Calculated properties

Crystal & Space group & Method & CBM effective mass [mₑ] \\
\hline
At$_{2}$Cd & C2/m, No. 12 & r²SCAN & 0.14 \\